First-principles data

With DFT-r2SCAN, we obtain for Ca5Mg intermetallic (P4/mmm) a ρph(300 K) in the ab plane of 12.24 μΩ-cm, a phonon-limited electrical resistivity ρc at 300 K of 12.18 μΩ-cm, a λe-ph of 0.179 and an electron mean free path at 300 K of 14.86 nm.